First-principles data

compound	case	method	E_surf [J m⁻²]
celestine (O4SSr)	(100) surface, O-terminated, with Sr beneath	r2SCAN meta-GGA	0.70